Compound, Symmetry, Functional, Result
NiZnY2O6, R-3, r2SCAN+U, nearest-neighbour bond length d(Ni–O) 1.87 Å; nearest-neighbour bond length d(Zn–O) 2.03 Å; nearest-neighbour bond length d(Y–O) 2.23 Å
RbHgRhCl6, P312, r2SCAN+rVV10, nearest-neighbour bond length d(Rh–Cl) 2.34 Å; nearest-neighbour bond length d(Hg–Cl) 2.68 Å; nearest-neighbour bond length d(Rb–Cl) 3.22 Å
monoclinic KGdW, -, DFT (r2SCAN), nearest-neighbour bond length d(W–O) 1.78 Å; nearest-neighbour bond length d(Gd–O) 2.34 Å; nearest-neighbour bond length d(K–O) 2.66 Å
In4LaSr, F-43m, DFT (r2SCAN), minimum In–In interatomic distance 3.09 Å; nearest-neighbour bond length d(La–In) 3.63 Å; nearest-neighbour bond length d(Sr–In) 3.63 Å
Au2MgSr6, Immm, DFT (r2SCAN), nearest-neighbour bond length d(Sr–Au) 3.16 Å; nearest-neighbour bond length d(Mg–Au) 3.29 Å; nearest-neighbour bond length d(Sr–Mg) 3.61 Å
Cd4Cs3F12, Im-3m, DFT (r2SCAN), nearest-neighbour bond length d(Cd–F) 2.21 Å; nearest-neighbour bond length d(Cs–F) 3.05 Å
Pd4SrAs2, P4_2/mnm, DFT (r2SCAN), nearest-neighbour bond length d(Pd–As) 2.53 Å; nearest-neighbour bond length d(Sr–As) 3.15 Å
Ag5YLa2, I4/mmm, DFT (r2SCAN), minimum Ag–Ag interatomic distance 3.01 Å; nearest-neighbour bond length d(Y–Ag) 3.01 Å; nearest-neighbour bond length d(La–Ag) 3.11 Å